{"compound": "3C-carborundum", "space_group": "F-43m, cubic", "system": "at 2.5 GPa", "method": "PW91", "computed band gap [eV]": 1.4, "lab value": "SiC (cubic, F-43m) at ambient pressure: band gap 2.42 eV"}
{"compound": "Cd5HgS5Se", "space_group": "P31m, trigonal", "method": "PET-OMat-S (machine-learned potential)", "bulk modulus [GPa]": 51}
{"compound": "Ga2AsP", "space_group": "Cm", "system": "+1% uniaxial strain along [001]", "method": "PET-OMat-S (machine-learned potential)", "volume [Å³/atom]": 22}
{"compound": "GaGeSbTe4", "space_group": "I-4m2, tetragonal", "method": "r2SCAN", "density of states within about 0.2 eV of the Fermi level [states/eV per atom]": 0.434}
{"compound": "HfPtSe4", "space_group": "C2/m, monoclinic", "system": "(100) in-plane biaxial strain of +1.2%", "method": "PBE+D3(BJ)", "remark": "doubtful", "density of states within about 0.2 eV of the Fermi level [states/eV per atom]": 0.132}
{"compound": "ZrMo2O8 (zirconium(IV) molybdate)", "space_group": "C2/c, monoclinic", "system": "+2% uniaxial deformation along [100]", "method": "PBE", "energy relative to the unstrained cell [meV/atom]": 1.354, "uniaxial stress, positive in tension [GPa]": 1.631}
{"compound": "W3MoSSe7", "space_group": "P3m1, trigonal", "method": "GFN1-xTB (tight binding)", "hole mass (harmonic mean over directions) [m_e]": 0.946}
{"compound": "Zn2GaSi", "space_group": "Fm-3m", "method": "r2SCAN", "remark": "doubtful: the k-mesh, or the interpolation on it, may be too coarse", "density of states within about 0.2 eV of the Fermi level [states/eV per atom]": 0.405, "mean Fermi velocity [10⁵ m/s]": 11.39}
{"compound": "Ge3Si", "space_group": "P3m1", "system": "-1.5% uniaxial strain along [0001], other dimensions held", "method": "PBE", "remark": "without LO-TO splitting", "highest zone-center phonon [cm-1]": 392}
{"compound": "CsY2CAs", "space_group": "P4mm", "system": "+1% biaxial strain in the (001) plane", "method": "PET-MAD-S 1.6 (machine-learned potential)", "energy relative to the unstrained cell [meV/atom]": 2.195, "mean in-plane stress, positive in tension [GPa]": 0.998}
{"compound": "ordered In0.75Ga0.25Se", "space_group": "P3m1, trigonal", "system": "(0001) in-plane biaxial strain of -2%", "method": "PBE+D3(BJ)", "volume [Å³/atom]": 27}
{"compound": "W2RhCo5", "space_group": "Amm2, orthorhombic", "system": "(100) in-plane biaxial strain of +1%", "method": "PET-OMat-S (machine-learned potential)", "volume [Å³/atom]": 12}